Calculated properties

r2SCAN run on CuBe (P213) finished: computed band gap = 0.0 eV
HSE06 run on ZnIn2Ga2As4Te (Cm) finished: computed band gap = 0.9 eV
HSE06 run on Sr3Ca6Sn2GeS12 (Pmm2) finished: computed band gap = 1.1 eV
HSE06 run on LiGaGe2N4 (I-42m) finished: computed band gap = 3.5 eV